clean m-HfO₂(001), surface Hf atom (bonded to 6 O and H; 1.2 Å below the adsorbate-free surface's top heavy atom) beside intact adsorbed trisilylamine, coverage 0.95 per nm² by HSE06 ΔSCF on r²SCAN+rVV10 geometries (remark: its lab check passed, but had no case like this; the surface is metastable, as it has a lower form; its calibration, in a metal, may not carry over; at best metastable, as a reacted form is lower; a bond of the surface opens; less sure for a transition metal in a compound) => EB(Hf 4f7/2) (adsorbate-free surface E_vac = 0, calibrated to one experimental line) 22.16 eV
clean amorphous Al₂O₃, reacted WF6 (split into F5W (on Al and O) and F (on Al)), coverage 0.90 per nm² by r²SCAN on r²SCAN+rVV10 geometries (remark: one small patch, and a learned potential made the glass; other products may be lower) => E_vac(with adsorbate) − E_vac(without adsorbate) 0.28 eV
clean InN(0001)-(2×2) with In adatoms, reaction PH3(g) → PH2* + H* (dissociative adsorption; PH2 goes to the In rest atom and H to the In adatom) at an adatom and the nearest rest atom (bare In and bare In), 1.30 nm² cell by r²SCAN+rVV10 (remark: this method missed its lab check on barriers; its electronic state is in doubt; the surface has already gained unpaired spins) => activation energy from the adsorbed state 0.74 eV
surface step Mo(CO)₆* → Mo(CO)₅* + CO* on Si-terminated tetragonal MoSi₂(112) with a preadsorbed H coverage of 4.8 nm⁻², 1.65 nm² cell by harmonic transition-state theory on r²SCAN+rVV10//rev-vdW-DF2 (remark: the same calculation in rev-vdW-DF2 missed its lab check on clean surfaces' barriers; any barrier to entering the layer is left out; may be too fast, as any rise to the separated fragments isn't counted) => log₁₀ of the reaction probability per gas-surface collision at 300 °C, without blocking by the layer -7.7
a-InGaO (In:Ga = 1:5), O atom (bonded to 3 Ga; 3.03 Å from the defect) at an O vacancy with one H 2.2 Å away (charge -1; as H on metal; the missing O was bonded to 3 Ga; the metals nearest to the vacant site are Ga at 1.5 Å, Ga at 1.6 Å, Ga at 2.2 Å, In at 3.2 Å and Ga at 3.4 Å) by DFT-r2SCAN (remark: not checked against measurements; a learned potential made the glass; metals trap two of the electrons, and in HSE06 such forms are almost never as stable as charge +1; without the cell's charged background, about 0.2 eV higher per unit of positive charge; with the core hole its sign may differ) => O 1s binding energy shift in the initial-state approximation, relative to the O mean in the pristine film -0.22 eV, initial-state O 1s core-level shift (CLS) from the same atom's binding energy in the pristine structure -0.06 eV
β-SiC, zinc dopant on a silicon site (Zn(Si)), 3C polytype, charge +1, spin 3/2, about Td symmetry, nucleus: Si with 4 C at 1.88 to 1.89 Å, 4.64 Å from the atom with the most spin, mean of 12 alike by r²SCAN on HSE06 geometries (remark: the isotropic part lacks core polarization) => A_iso(²⁹Si) 0.42 MHz, axial spin-dipolar term b of the ²⁹Si A-tensor (A∥ = a_iso + 2b) -0.39 MHz
Pt growth on Pt(111) by thermal ALD with Pt(CH₃)₂(cod), O₂ and H₂ pulses, in that order, doses: 10 Pa for 2 s then 100 Pa for 10 s then 100 Pa for 10 s, with 5 s purges, cod: 1,5-cyclooctadiene by a mean-field microkinetic model on r²SCAN+rVV10//rev-vdW-DF2 (worse than guessing on published processes) (remark: this model missed its lab check; the precursor already loosens a ligand as it lands; the model has no sink for the precursor's carbon, so any that stays limits growth; no sign that the precursor is stable) => upper bound of the ALD temperature window, 50–400 °C scan 400 °C
surface reaction Ti(CH₃)Cl₃_ads → Ti(CH₂)Cl₃_ads + H_ads on Ti₅Si₃(0001), Si/Ti termination by r²SCAN+rVV10//rev-vdW-DF2 (remark: the same calculation in rev-vdW-DF2 missed its lab check; run without spin, with rev-vdW-DF2's change with spin added; the program warned about an electronic state; it probably has a faster way to split) => activation barrier relative to the adsorbed reactant 0.48 eV, TS energy vs. gas-phase reactant -2.52 eV
Sn cluster with 4 atoms on θ-TaN(0001), the next N sites being fully occupied by NH, unreacted with the surface by RPBE (remark: the same calculation in r2SCAN+rVV10 missed its lab check; a lower flat form between the capping groups may have been missed; an idealized termination) => energy of the heaped or upright form relative to the flat-lying form 0.32 eV
solid Ga(iPr-guan)3, molecular crystal, space group P-1, 2 formula units per primitive cell, hypothetical packing copied from the In analogue by PBE0-D4//rev-vdW-DF2 (remark: the same calculation in rev-vdW-DF2 missed its lab check on differences between like compounds) => ΔH_subl at T = 298 K 117.5 kJ mol⁻¹
single Ru atom adsorbed at the B step edge (triangular microfacet) of Hf(0001) by DFT-PBEsol (remark: the same calculation in r2SCAN+rVV10 missed its lab check on barriers; the adatom is metastable, as it's lower once it enters or rearranges the surface) => Ed on the upper terrace (hop mechanism) 0.286 eV, diffusion barrier for hopping along the lower step edge 0.073 eV, energy barrier for an adatom at the upper step edge to hop down to the lower terrace 1.761 eV, saddle-point energy for hopping down the step relative to the terrace-diffusion saddle point 1.312 eV, push-out barrier for step descent, from the upper edge 0.313 eV, Ehrlich–Schwoebel barrier for exchange (step-descent saddle energy minus terrace saddle energy) -0.136 eV
hafnon (HfSiO₄), oxygen–hafnium divacancy (V(O)–V(Hf)), charge 0, atom: O with 1 O at 1.49 Å and 1 Si at 1.70 Å, 1.9 Å from the defect by PBEsol ΔSCF on r²SCAN geometries (remark: such values missed their lab check; less sure, as charge may have moved towards the hole) => change in oxygen 1s binding energy from its perfect-crystal value 1.60 eV
clean Cu(111) surface, C atom (bonded to 2 H and 2 C; one of 2 alike) of intact adsorbed (di-sec-butylamino)silane, coverage 1.14 per nm² by PBEsol ΔSCF on r²SCAN+rVV10 geometries (remark: its lab check passed, but had no case like this) => BE(C 1s) relative to the Fermi edge with single-line experimental calibration 284.60 eV
Ag GB diffusion in fcc Rh (along the Σ7 (321)[1̄11] symmetric tilt GB) by RPBE (remark: the same calculation in r2SCAN missed its lab check) => solute segregation energy from the preferred site in bulk rhodium (negative for binding) -0.29 eV
Co substituting for Si at the (211) twin boundary in C11b WSi2, most stable site, one solute atom per 0.85 nm² by DFT-r2SCAN (remark: may not be fully relaxed) => shortest Co-Si distance from the solute 2.18 Å, shortest Co-W distance from the solute 2.59 Å, Co solute charge from Bader analysis -1.05 e, Hirshfeld magnetic moment of the Co solute 0.00 Bohr magnetons, Voronoi volume of the Co solute 12.4 Å3
TiN (Fm-3m), La on Ti's site by DFT-r2SCAN (remark: not checked against measurements) => La impurity formation energy, referenced to bulk La and bulk Ti 5.00 eV
clean Ir(111) surface, band of the rock of CH3 bonded to C (the 3rd highest in wavenumber of 3 such; 4 modes per cell) at the reacting site after the step ZnEt2 → ZnEt* + Et*, 1.0 nm² cell by r²SCAN+rVV10 (remark: noisy force constants; the product may have lower forms) => contrib. of named motion to band 55 %
Sn_In-substituted γ-InSe (R3m) at an Sn fraction of 2% on the In site, 3.4×10²⁰ cm⁻³, bulk layered crystal, periodic array of neutral dopants, site beside 3 Se and 1 In (in its layer's upper half, along z), at the undoped r2SCAN+rVV10 lattice, site symmetry m, no spin-orbit coupling by LAK on r²SCAN+rVV10 geometries (remark: not checked against measurements; another form is close in energy, and other methods may prefer it; one dopant per cell can't show mixed charge states) => no. of free carriers per dopant (host conduction or valence band) 0.00
reaction of GeH(OCH₃)₃ with CH₃OH to form Ge(OCH₃)₄ and H₂ in the gas phase by CCSD(T)//ωB97X-D3(BJ) => molar reaction enthalpy ΔrH at T = 298 K -43.6 kJ mol⁻¹
β-Si₃N₄(0001) slab capped with 6.0 NH₂/nm² and 6.0 NH/nm², etch step (*N)2SnF2 + HF(g) + H2O(g) → (*N)SnF3···*NH + H2O(g) (HF adding across the Sn-N back bond, with H2O as the proton's relay; once the site has reacted with 1 HF; Sn in place of the reacting Si atom; the site also has a dative bond to *NH2), 1.50 nm² cell by rev-vdW-DF2//r²SCAN+rVV10 (remark: not checked against measurements) => ΔE_rxn with reactants and products at infinite separation -0.73 eV, ΔE_rxn from isolated reactants to adsorbed products (before desorption) -1.33 eV, desorption energy E_des of the volatile product 0.60 eV
reaction Ni(iPr-amd)2(g) + AlI3(g) → NiAl(s) + HiPr-amd(g) + CH3CHCH2(g) + 2/3 CH3CCH(g) + CH3CN(g) + HCN(g) + 5/3 H2(g) + 3/2 I2(g), HiPr-amd: N,N'-diisopropylacetamidine, iPr-amd: N,N'-diisopropylacetamidinate by ωB97M-V with measured sublimation enthalpies and rev-vdW-DF2's formation energy of the solid (remark: this method missed its lab check) => ΔH_rxn(298 K) 5.26 eV
thermal ALD of CuAl on Al/Cu-terminated η2-CuAl(001) (axes b < c < a) from Cu(P(CH3)3)(acac), then Al(C2H5)3, doses: 10 Pa for 2 s then 100 Pa for 10 s, with 5 s purges, acac: acetylacetonate by a mean-field microkinetic model on rev-vdW-DF2 (worse than guessing on published processes) (remark: this model missed its lab check; growth from the precursor alone may be false; the model has no sink for the precursor's carbon, so any that stays limits growth; saturation is unsure, as dense layers rebuild the surface; no growth of CuAl, with solid C favoured; that may be false, as this functional puts deposition too far uphill; the co-reactant alone keeps depositing its own metal) => net areal density of Al atoms added per cycle at 300 °C 0.00 atoms/nm², net areal density of Cu atoms added per cycle at 300 °C 0.00 atoms/nm²
bare GaAs (110) slab subjected to +3.0% in-plane strain, neutral P atom on As's site, 1.44 nm² cell by HSE06-D3(BJ)//r²SCAN+rVV10 (remark: r2SCAN+rVV10 missed its lab check) => surface segregation energy from the 6th atomic layer, negative if favorable 0.12 eV, 6th-to-2nd-layer segregation energy, negative when segregation is favoured -0.03 eV, 6th-to-3rd-layer segregation energy, negative when segregation is favoured 0.02 eV, ΔE(6→4), negative when favorable 0.00 eV
2H-AlN, gold dopant on an aluminum site (Au(Al)), charge +1, spin 3/2, about C3v symmetry, nucleus: Al with 4 N at 1.87 to 1.91 Å, 3.15 Å from the atom with the most spin, mean of 3 alike by PBEsol on HSE06 geometries => e²qQ/h of ²⁷Al 4.93 MHz, site spin magnetisation (Voronoi-cell integration) 0.007 electrons